Simulation summary

Formula; Symmetry; Case; Method; Remark; Result
H/Ge(110) at a coverage of one H on every top-layer Ge atom; -; etch step (*Ge)(*GeH)2Ge(CH3) + H2O(g) → (*Ge)(*GeH)Ge(CH3)(OH) + *GeH2 (H2O breaking the Ge-Ge chain bond), computational cell spanning 1.36 nm² in the surface plane; RPBE//r2SCAN+rVV10; "r2SCAN+rVV10 missed its lab check on barriers; a higher saddle may lie on the way; the saddle covers only part of the step"; "intrinsic activation barrier (referenced to the adsorbed reactants) 2.72 eV; saddle-point energy relative to the separated-reactant asymptote 2.72 eV; energy barrier for the reverse reaction 0.71 eV"
the reaction MoOF4* → MoOF3* + F* on Mo(110) precovered with 7.1 CH3 per nm²; -; 1.12 nm² cell; harmonic transition-state theory on optB88-vdW//rev-vdW-DF2; "the same calculation in rev-vdW-DF2 missed its lab check on clean surfaces' barriers; the layer rearranges into a higher form than its reference, and a lower one may exist; the barrier may be too high, as the path starts above the reactants' lowest state; may be too fast, as any rise to the separated fragments isn't counted"; "log10 of the rate constant of the forward reaction in s⁻¹ at 200 °C 8.8; log10 of the rate constant of the forward reaction in s⁻¹ at 300 °C 9.5; log10 of the rate constant of the forward reaction in s⁻¹ at 400 °C 10.0"
pristine iridium (111) substrate; -; Cl atom (bonded to Si) of intact adsorbed SiCl2, coverage 0.98 × 10¹⁴ cm⁻²; r2SCAN+rVV10; at best metastable, as a reacted form is lower; "Cl–Si bond length 2.04 Å; z − z(top heavy atom of the adsorbate-free surface) 3.6 Å"
reaction Cu(CF3C(O)CC(CF3)O)(cod)* → Cu(cod)* + CF3C(O)CC(CF3)O* on Cu(111); -; cod: 1,5-cyclooctadiene; rev-vdW-DF2; "this method missed its lab check; no saddle, as the path falls straight to the products; the top lies below the separated reactants or products"; Ea along the proposed path (from the adsorbed reactant) -0.02 eV
EtSH adsorbed on α-cristobalite SiO2(101) with 4.9 NH2 per nm²; -; intact molecule, surface coverage 0.61 nm^-2; ωB97M-V//r2SCAN+rVV10; "not checked against measurements; the surface is metastable, as it has a lower form"; electronic adsorption energy ΔE_ads, exothermic negative -0.55 eV
AlTi; P4/mmm, tetragonal; Ar interstitial, most favorable site, Ar coordination: 1 Al + 4 Ti, host Al off-lattice; r2SCAN meta-GGA; run without spin, though r2SCAN would give the crystal moments; "shortest Ar-Al interatomic distance 2.25 Å; shortest Ar-Ti interatomic distance 2.36 Å; distance from Ar to the nearest ideal Al lattice site (vacant) 1.20 Å"
monoclinic HfO2; P21/c, monoclinic; Sn–Li complex (Sn_{Hf}–Li_{i}), charge-state-specific ground-state geometry; HSE06 hybrid DFT; not checked against measurements; "formation enthalpy change ΔHf of the defect (q = +1, EF = E_VBM) at -1.5% hydrostatic volumetric strain 58 meV; formation enthalpy change ΔHf of the defect (q = +1, EF = E_VBM) at +1.5% hydrostatic volumetric strain -85 meV; change in defect formation energy at -2% biaxial strain in the (001) plane for charge state +1, with the Fermi level at the VBM -85 meV; change in defect formation energy at +2% biaxial strain in the (001) plane for charge state +1, with the Fermi level at the VBM -15 meV; formation energy relative to the unstrained crystal at -1% strain under [100] uniaxial stress, charge +1, Fermi energy at the valence band edge 3 meV; formation energy relative to the unstrained crystal at +1% strain under [100] uniaxial stress, charge +1, Fermi energy at the valence band edge -4 meV"
diamond cubic Si; Fd-3m, cubic; Ga–Ni complex (Ga_{Si}–Ni_{i}), charge 0, spin 1/2, about Cs symmetry, nucleus: Si with 1 Ni at 2.33 Å, 3 Si at 2.34 to 2.37 Å and 1 Ga at 2.55 Å, 2.33 Å from the atom with the most spin, mean of 2 alike; DD-PBE0 on HSE06 geometries; the isotropic part lacks core polarization; "²⁹Si a_iso -5.22 MHz; axial component b of the ²⁹Si hyperfine tensor (A∥ = a + 2b) -10.6 MHz"
AlN(0001) surface with three F atoms per four surface Al atoms; -; "surface Al atom (bonded to 3 N; 1.8 Å below the adsorbate-free surface's top heavy atom; one of 2 alike) beside intact adsorbed aniline, coverage 1.00 × 10¹⁴ cm⁻²"; r2SCAN+rVV10; "the slab has an unscreened polarization field; a bond of the surface opens"; "smallest bond length d(Al–N) 1.85 Å; Al-N bond length (max) 1.87 Å"
glassy Si4O5N2; -; reaction Si-O + HBr → Si-Br + H-O of one molecule with one Si-O bond, single site chosen for a low-energy TS and product: bond length 1.64 Å, Si under attack bound to 3 O and 1 N, departing O bound to 2 Si with a bond angle of 94°; transition-state theory on r2SCAN+rVV10; "not checked against measurements; a learned potential made the glass; may be several orders of magnitude too high; rough, as the saddle's unstable mode wasn't resolved; no tunnelling or back reaction"; "decadic logarithm of the rate coefficient in s⁻¹ for a molecule in the site neighbouring the bond at 25 °C 5.2; log10 of the number of reactions per bond per second at 25 °C when equilibrated with the gas at 1 bar 4.5"
α-Ga2O3 in space group R-3c with Zr on 1.56% of its Ga sites, N(Zr) = 6.5×10²⁰ cm⁻³; -; neutral dopants in a periodic supercell, undoped r2SCAN lattice parameters; r2SCAN meta-GGA; not checked against measurements; difference in Fermi level depth in the conduction band (with SOC minus without, undoped host, rigid bands, equal electron count) 0.000 eV
a-InGaZnO (In:Ga:Zn = 3:2:1); -; "O atom (bonded to 3 In and 1 Zn; 1.65 Å from the defect) at interstitial H (charge +1; as a hydroxyl; nearest metals Ga at 2.4 Å, Zn at 2.4 Å, Zn at 2.6 Å, In at 2.6 Å and In at 2.7 Å)"; LAK on r2SCAN geometries; "such values missed their lab check; a learned potential made the glass"; NQCC C_Q for ¹⁷O 4.34 MHz
anatase TiO2 with 1 Y for Ti and 1 Sb for Ti in 16 formula units; -; lowest arrangement found, stress-free, space group C2, the ideal anatase cell's axes a ≤ b; GGA-PBEsol; "not checked against measurements; the cell is polar, so this may be a frozen ferroelectric's response; includes local shifts around the defects"; ionic contribution to the polarization based on formal charges 1.9 μC/cm2
the reaction CHNH* → CNH* + H* on Al-terminated Ni2Al3(10-11); -; -; harmonic transition-state theory on r2SCAN+rVV10//rev-vdW-DF2; the same calculation in rev-vdW-DF2 missed its lab check on barriers; "log10 of the rate constant of the forward reaction in s⁻¹ at 200 °C -7.7; log10 of the rate constant of the forward reaction in s⁻¹ at 300 °C -4.0; log10 of the rate constant of the forward reaction in s⁻¹ at 400 °C -1.3; base-10 logarithm of the per-site reverse rate constant in s⁻¹ at 300 °C and unit coverages 1.8"
aqueous cleavage of the Si-O bond of SiF-O at a corner of the prism Si6O9, on the edge between its two triangles, whose other corners bear H (a cluster model of SiO2) by HF; -; associative alternative to the lowest reaction path identified, at 1 M etchant with 3 more explicit waters; ωB97M-V/C-PCM//B3LYP-D4; this method missed its lab check; activation free energy at 25 °C (largest rise from the reactants or any earlier minimum) 57.9 kJ mol⁻¹
Ti on Al's site near the interface of amorphous Al2O3 on amorphous InGa3Zn2O8; -; 0.0 Å into the amorphous InGa3Zn2O8 from interface 1, at a site bonded to 5 O, Fermi level at the VBM of amorphous InGa3Zn2O8, against hcp Ti and fcc Al; HSE06 hybrid DFT; "one site in one model; a hybrid's energy for a metal is a doubtful reference; not checked against measurements"; "formation energy, charge state +1 -3.14 eV; formation energy, charge state 0 0.59 eV"